{"formula": "indium gallium zinc oxide", "sg": "P2/m, #10", "case": "defect pair of a Zn-on-Ga antisite and a missing O atom, Ga and Zn ordered in rows, charge +1, on the O site with 2 Ga at 1.88 to 2.15 Å and 2 Zn at 1.97 Å, atom: Zn with 4 O at 1.94 to 2.08 Å, part of the defect", "xc": "r2SCAN", "Zn Bader charge q (ground state) [e]": 1.28, "defect-induced change in the Bader charge on zinc [e]": -0.05}
{"formula": "zinc monoxide", "case": "substitutional P impurity at the Zn site, charge +3, atom: Zn with 4 O at 1.92 to 2.26 Å, 3.3 Å from the defect", "xc": "r2SCAN", "Zn Bader charge q (ground state) [e]": 1.28, "defect-induced change in the Bader charge on zinc [e]": 0.01}